First-principles data

Formula & Symmetry & Method & E_f [eV atom⁻¹] \\
\hline
Pd3PtAg2S6 & P-3m1 & PBEsol & -0.32 \\